Computed values

Crystal	Space group	Functional	Result
Ag₂In₂Se₆Si	Cc, #9	r2SCAN+SOC	valence spin splitting 0.00 meV; valence spin splitting coefficient α 0.08 eV Å; conduction spin splitting 0.00 meV; conduction spin splitting coefficient α 0.05 eV Å
Nb2Ni9Ga	P4/mmm	r²SCAN	states at the Fermi level 0.65 per eV per atom